DFT results

According to ωB97M-V//ωB97X-D3(BJ), the fragmentation of gaseous GeF$_{2}$Br$_{2}$⁺ to GeF$_{2}$Br⁺ and a neutral Br atom (remark: not checked against measurements) has a dissociation energy at 0 K of 1.22 eV. According to r²SCAN+rVV10, a Si atom (in ClHSi; bonded to H and Cl, and to Co and Si of the surface) of reacted SiH2Cl2 (split into ClH2Si (on Co and Si) and Cl (on Co and Si)) on adsorbate-free (111) surface of CoSi$_{2}$ with Si/Co/Si as its top three atomic layers (coverage 0.91 per nm²) (remark: other products may be lower) has a bond length Si-H of 1.48 Å, a bond length Si-Cl of 2.06 Å, a bond length Si-Co (to the surface) of 2.20 Å, a bond length Si-Si (to the surface) of 2.44 Å and a height above the adsorbate-free surface's top heavy atom of 1.7 Å.